Computed values

Crystal; Space group; Theory; Hill-averaged Poisson ratio; Isotropic aggregate VP [km/s]; Shear sound speed (polycrystalline) [km/s]; Debye characteristic temperature from elastic data [K]
pseudocubic P4Si3; P-43m, #215; PBEsol; 0.198; 7.409; 4.545; 567.8